Q: What does HSE06 ΔSCF on r2SCAN+rVV10 geometries give for CH3-terminated α-cristobalite SiO2(101) (4.9 Si-CH3/nm²) (remark: its lab check passed, but had no case like this)?
A: The bulk-like Si 2p3/2 binding energy at about 4 Å depth (vacuum-level reference, calibrated using one measured line) is 107.46 eV and the bulk-like O 1s binding energy at about 4 Å depth (vacuum-level reference, calibrated using one measured line) is 536.75 eV.

Q: What does r²SCAN give for low-density amorphous InGaZnO4 (mass density 5.53 g/cm³) containing an H_i defect (charge state -1, H forms a hydroxyl on an O with two In neighbours (2.10, 2.23 Å), nearest other O 1.94 Å from H) (remark: a learned potential made the glass; this method's wavenumbers just missed their lab check)?
A: The harmonic wavenumber of the O–H stretching mode is 3564 cm^-1, the length of the O–H bond is 0.974 Å and the Bader net charge on hydrogen is 0.59 e.

Task: estimate the DFT-LDA result for a 5-layer stack of MoS2 in AbA BcB CaC AbA BaB stacking (sites lettered from the bottom, anions in capitals) (remark: not checked against measurements).
Answer: valence-band maximum (VBM) vs. vacuum above the slab -5.481 eV and conduction band minimum relative to the top vacuum level -4.721 eV

Q: What does LAK + Boltzmann transport with a constant mean free path give for PdGa5 [I4/mcm] (r²SCAN geometry) (remark: the same calculation in r2SCAN missed its lab check; so anisotropic that a polycrystal's value can lie far from the mean)?
A: The Hall carrier concentration nH at 295 K (from the magnitude of the mean RH) is 2.58 ×10²² cm⁻³ and the Hall-effect mobility at 295 K per nm of carrier mean free path is 1.18 cm² V⁻¹ s⁻¹.

Task: estimate the RPBE//rev-vdW-DF2 result for C2H2(ads) on Al3Ti(110) with Al termination (remark: the same calculation in rev-vdW-DF2 missed its lab check).
Answer: E_ads (negative if bound) -1.49 eV and formation energy relative to CH4(g) and H2(g) 3.05 eV

Task: estimate the ωB97X-D3(BJ) result for gaseous SbI3 (name: antimony triiodide).
Answer: Hirshfeld charge of the antimony atom 0.30 e and Hirshfeld charge on each I atom -0.10 e

Task: estimate the B2GP-PLYP-D3(BJ)//ωB97X-D3(BJ) result for gaseous AlH3(PMe3) (name: trihydrido(trimethylphosphine)aluminium) (remark: not checked against measurements; the ion is at best metastable; a dipole-bound anion wouldn't show in this basis).
Answer: adiabatic electron affinity (anion is a weakly bound complex of fragments) -0.62 eV

Q: What does r2SCAN+rVV10 give for a vacuum-separated ZrO2 (-111) slab containing 2 cation layers and constructed from the monoclinic structure (space group P21/c) (uncapped, lattice free to relax in plane, pre-relaxation areas) (remark: this method missed its lab check)?
A: The (d_1,2 − d_bulk)/d_bulk for cation planes numbered from the surface (mean over both sides of the slab) is 2.6 %.

Q: What does transition-state theory on optB88-vdW//r2SCAN+rVV10 give for the reaction Ru(chd)(CO)3 → RuC8H7O2* + H* + CO* (in which further bonds part too; Ru(chd)(CO)3 = tricarbonyl(1,3-cyclohexadiene)ruthenium) on bare (111) face of copper (0.88 nm² supercell, gas pressure 10 Pa) (remark: r2SCAN+rVV10 missed its lab check on sticking probabilities; a lower, reacted state exists; with estimated vibrations)?
A: The Arrhenius activation energy of the reaction from the adsorbed state at 250 °C is 1.27 eV, the common logarithm of the forward reaction rate coefficient (per second, from the adsorbed state) at 250 °C is 2.2 and the log10 of the reaction probability at 250 °C is -10.3.

Task: estimate the PBEsol on r2SCAN+rVV10 geometries result for an isolated slab of 8 cation layers cleaved from bulk α-Al2O3 (corundum, R-3c) along the (10-10) plane (indexed on a 4.8 × 4.8 × 13.0 Å cell, 2×1 cell, bare, doped with 2 Mg for Al and 1 O vacancy per 123 Å² cell, dopants in the outermost cation layer) (remark: the same calculation in r2SCAN+rVV10 missed its lab check).
Answer: segregation energy from the film's middle (negative if favorable) -0.679 eV per Mg

Task: estimate the scalar-relativistic ωB97M-V result for an isolated pair of neutral Na and Xe atoms (lowest electronic state found, relative to the separate atoms) (remark: not checked against measurements).
Answer: interatomic potential energy U(r) at r = 3.25 Å 0.153 eV, interatomic potential energy U(r) at r = 3.5 Å 0.096 eV and interatomic potential energy U(r) at r = 3.75 Å 0.063 eV

Q: What does CCSD(T)//ωB97X-D3(BJ) give for the gas-phase dissociative electron attachment e⁻ + Ni(EtCp) → Ni + EtCp⁻ (remark: not checked against measurements)?
A: The thermochemical threshold at 0 K is 1.48 eV.

Task: estimate the RPBE//rev-vdW-DF2 result for CHCH(O)CHC(a) → CCHCH(C)O(a) + H(a) on the Ru(0001) facet.
Answer: ETS − EIS, with the adsorbed reactant as initial state 0.34 eV

Task: estimate the HSE result for the N_O–H_i center in corundum (Al2O3) (charge +1, spin 1/2, about C1 symmetry, nucleus: Al with 5 O at 1.82 to 2.01 Å and 1 N at 2.18 Å, 2.18 Å from the atom with the most spin) (remark: the isotropic part lacks core polarization).
Answer: principal ²⁷Al hyperfine coupling of smallest magnitude -12.7 MHz, ²⁷Al principal hyperfine constant Aii (middle in magnitude) -18.8 MHz and aluminum-27 A-tensor principal value with the largest magnitude -19.0 MHz

Task: estimate the GGA-PBEsol result for the band of the Si-Si stretch of SiH2 bonded to two Si (mixed with the motion of the slab's own bonds; the higher in wavenumber of 2 such; one mode per cell) at the reacting site before the step SiH2* → Si* + H2(g) (bridging the two atoms of one dimer (Si and Si)) on otherwise pristine 2×1-reconstructed silicon (001) surface (2.4 nm² surface cell).
Answer: ω_harm 502 cm^-1

Q: What does BEEF-vdW on rev-vdW-DF2 geometries give for an ordered monolayer of the alkyne C20H38 (R-C≡CH → RCC* + ½ H2, R = octadecyl) on W(110) (clean surface) (grafting density 4.04 molecules/nm², 2 per simulation cell) (remark: this kind of calculation missed its lab check; such changes were mostly too negative)?
A: The change in work function after coating (Δφ) is -1.02 eV.